Simulation summary

| compound | space group | case | method | result |
|---|---|---|---|---|
| intermetallic SrCaPtAg | C2 | - | r²SCAN | density of states within about 0.4 eV of the Fermi level 0.397 states/eV per atom; highest zone-centre vibration of the computed cell 183.2 cm⁻¹ |
| In3Al2As4Sb | Imm2 | - | GGA-PBEsol | lowest optical phonon at the zone centre (negative if imaginary) 38.88 cm⁻¹ |
| tungsten titanium nitride WTiN | C2/m | - | v2-sregTM | density of states within about 0.2 eV of the Fermi level 0.625 states/eV per atom |
| barium yttrium zirconium oxide Ba$_2$YZrO$_6$ | C2/m | (001) plane strained biaxially by +2.4%, remaining dimensions unchanged | optB86b-vdW | density of states within about 0.2 eV of the Fermi level 0.993 states/eV per atom |